crystal & system & theory & off-centre shift of lanthanum relative to the lattice site [Å] \\
\hline
α-BeO & lanthanum substituting for beryllium ($\mathrm{La_{Be}}$), charge +1 & r2SCAN meta-GGA & 0.08 \\